Formula  Symmetry  Case  Method  Remark  Result
Ti2Mo4Si5  C2/c  Al_Si (next to 6 Mo, 3 Si and 1 Ti), 1 out of 20  PBEsol  doubtful: it relaxed to a cell whose proportions differ from the given one's by over 8%  density of states within about 0.4 eV of the Fermi energy 0.622 states/eV per atom
YTiIr2Al(100) slab  I-4m2  thickness t = 8.0 Å  PBEsol  -  work function φ 3.88 eV
Hf3ZrN3  R3m  -  PBEsol  without LO-TO splitting  highest-frequency Γ mode without LO–TO splitting 571 1/cm
Pt4Ag2Se7S  C2  near configuration  HSE06  doubtful: it includes the strain energy of another functional's geometry  energy of the pair relative to the two isolated defects -0.023 eV
TaAlB  C2/c  Cl substituting for B, 1 in 10  PBEsol  -  density of states within about 0.4 eV of the Fermi energy 0.311 states/eV per atom
V2MnBr6  C2/m  atomically thin sheet, layer number N = 1  PBEsol+DMFT  not the ground state  largest paramagnetic-state d-shell local moment at long times 4.873 μB; max. d-shell μ_inst 4.886 μB
Sn2Pt3S2Se8  P3m1  -  HSE06+D3(BJ)  doubtful: the average over energy may be far from the value at the Fermi level itself, and can even change the other way  density of states within about 0.4 eV of the Fermi energy 0.061 states/eV per atom
HfSiC2  P-4m2  -  HISS  -  calculated maximum gap around the Fermi energy 0.970 eV; calculated energy separation between the highest filled and lowest empty states 0.970 eV
Zn4S2SeTe  I-4  Sb substituting for Se, 1 in 5  HISS  -  calculated maximum gap around the Fermi energy 1.511 eV; calculated energy separation between the highest filled and lowest empty states 1.045 eV; total spin moment per cell 1 μB; highest spin magnetic moment among all atomic sites 0.283 μB
LiSnBr3  P-1  S substituting for Br (next to 1 Li), 1 in 18  r²SCANh  -  calculated maximum gap around the Fermi energy 1.607 eV; calculated energy separation between the highest filled and lowest empty states 1.083 eV; total spin moment per cell 1 μB; highest spin magnetic moment among all atomic sites 0.237 μB
HfWMo2Si8  Cmmm  H_i^×, 24 atoms per supercell  HLE17  -  density of states within about 0.4 eV of the Fermi energy 0.223 states/eV per atom
WRh4Pt4  I4/mmm  -  LDA  doubtful: it includes the strain energy of another functional's geometry  formation enthalpy -0.20 eV/atom